First-principles data

With PET-OMat-S (machine-learned potential), we obtain for MoLi7 (space group Fm-3m) a bulk modulus K of 22 GPa.